Calculations on Hf5Se (P-1) (no spin) with DFT-r2SCAN yield a formation energy from the elements of -0.21 eV per atom.
Calculations on Ag18MnN6Se5O18 (P1) with HSEsol yield a formation energy from the elements of -0.06 eV per atom.
Calculations on SmPd2Al3 (P6/mmm) with DFT-r2SCAN yield a formation energy from the elements of -0.90 eV per atom.
Calculations on NdPt2Zn9 (I41/amd) with DFT-r2SCAN yield a formation energy from the elements of -0.48 eV per atom.
With DFT-r2SCAN, we obtain for Ti4TaC5 (I4/m) a formation energy from the elements of -0.97 eV per atom.
Calculations on Cu31P (Pm-3m) (spin-unpolarized) with DFT-r2SCAN yield a formation energy from the elements of 0.00 eV per atom.
With r2SCAN+rVV10, we obtain for CaPd3B (Pm-3m) (spin-unpolarized) a formation energy from the elements of -0.55 eV per atom.
With optB86b-vdW, we obtain for Ca4Se3 (R-3m) a formation energy from the elements of -1.77 eV per atom.
Calculations on La5Sn2Te2 (Cmce) with DFT-r2SCAN yield a formation energy from the elements of -1.28 eV per atom.
Calculations on SrB4Se7 (Pmn21) with DFT-r2SCAN yield a formation energy from the elements of -0.53 eV per atom.
Calculations on Ni3RhGe2 (Pmc21) with DFT-r2SCAN yield a formation energy from the elements of -0.34 eV per atom.
Calculations on LiSr8Mn15Sb16 (Cm) with r2SCAN+rVV10 yield a formation energy from the elements of -0.67 eV per atom.